First-principles data

Q: What does r2SCAN give for MoCrY₂CSi₂(010) [Cm, No. 8] (9.3 Å thick film)?
A: The density of states within about 0.2 eV of the Fermi level is 0.438 states/eV per atom.

Task: estimate the LDA result for the (10-10) surface of Ti2Co3Ge [P63/mmc] (4.2 Å film).
Answer: density of states within about 0.2 eV of the Fermi level 1.213 states/eV per atom